DFT results

Q: What does r²SCAN give for ZrB in Pnma?
A: The θD from elastic constants is 663.3 K.

Task: estimate the HSE result for AlW₅ in C2/m.
Answer: θD from elastic constants 382.3 K

Q: What does SevenNet-0 (machine-learned potential) give for PbTaO₃ in Pm-3m?
A: The θD from elastic constants is 327.7 K.

Task: estimate the GGA-PBEsol result for Ca₂PtCuAl₄ in Amm2 (at the lattice parameters of Ba₂PtCuAl₄).
Answer: θD from elastic constants 266.5 K

Task: estimate the GGA-PBEsol result for MoRuSi in P-6m2 (at the lattice parameters of MoRuGe).
Answer: θD from elastic constants 433.5 K

Task: estimate the r²SCAN result for MgMnRh₂ in Fm-3m (at the lattice parameters of MgTaRh₂).
Answer: θD from elastic constants 357.9 K

Task: estimate the GGA-PBEsol result for TaAu₃ in P-6m2.
Answer: θD from elastic constants 187.8 K

Task: estimate the r²SCAN result for SrSnHf₂O₆ in R3.
Answer: θD from elastic constants 304.3 K

Task: estimate the GGA-PBEsol result for Zr2HgAl in P4/mmm.
Answer: θD from elastic constants 289.3 K

Q: What does GGA-PBEsol give for TiSiC₂ in P6₃mc?
A: The θD from elastic constants is 679.0 K.

Task: estimate the GGA-PBEsol result for SrVO3 in P21/m.
Answer: θD from elastic constants 416.8 K

Q: What does GGA-PBEsol give for Fr2ZrH6 in P-3m1?
A: The θD from elastic constants is 160.9 K.

Q: What does GGA-PBEsol give for FeP2S4 in C2/m?
A: The θD from elastic constants is 465.2 K.

Task: estimate the PET-OMat-S (machine-learned potential) result for Fe₃Pb₄ in C2/m.
Answer: θD from elastic constants 191.6 K

Task: estimate the GGA-PBEsol result for Nb₂TaC₂ in C2/c.
Answer: θD from elastic constants 539.7 K

Q: What does DFT-LDA give for Ba2Se3 in P-1?
A: The θD from elastic constants is 156.6 K.

Q: What does r²SCAN give for KHF₂ in R-3m?
A: The θD from elastic constants is 187.3 K.

Task: estimate the EAM (force field) result for TaCoNi₂ in Pmmn.
Answer: θD from elastic constants 367.8 K

Task: estimate the GGA-PBEsol result for double perovskite Ba₂MgWO₆.
Answer: θD from elastic constants 468.7 K

Task: estimate the GGA-PBEsol result for Ca₂HFBr₂ in P-4m2 (remark: doubtful: it relaxed to a cell whose proportions differ from the given one's by over 8%).
Answer: θD from elastic constants 263.3 K

Task: estimate the r²SCAN result for CdMg₇S₆Se₂ in P3m1.
Answer: θD from elastic constants 311.6 K

Q: What does GGA-PBEsol give for LaCsSe2 in R-3m?
A: The θD from elastic constants is 194.5 K.

Q: What does r2SCAN+rVV10 give for TaB₂ in P6/mmm (at the lattice parameters of CrB₂)?
A: The θD from elastic constants is 815.7 K.

Q: What does GGA-PBEsol give for SrSb4 in P21/c?
A: The θD from elastic constants is 113.9 K.

Task: estimate the HSE result for ZnSc₂O in R-3m.
Answer: θD from elastic constants 520.1 K

Q: What does GGA-PBEsol give for TiCuGa₂ in Cmcm?
A: The θD from elastic constants is 367.1 K.

Task: estimate the MACE-MPA-0 (machine-learned potential) result for Al₅P₂Sb₃ in Imm2.
Answer: θD from elastic constants 325.7 K

Task: estimate the r²SCAN result for Ca₂Sc₃Se₆ in C2/m.
Answer: θD from elastic constants 338.9 K

Q: What does GGA-PBEsol give for NiCu₂ in Cmcm?
A: The θD from elastic constants is 408.6 K.

Q: What does DFT-LDA give for KTl3I4 in Cmmm?
A: The θD from elastic constants is 112.9 K.

Task: estimate the r²SCAN result for Tl₂CdGeS₄ in I-42m.
Answer: θD from elastic constants 164.6 K

Q: What does r²SCAN give for RuPd₃Ir₂Si₃ in Amm2 (at the lattice parameters of RuPd₃Ni₂Si₃)?
A: The θD from elastic constants is 380.2 K.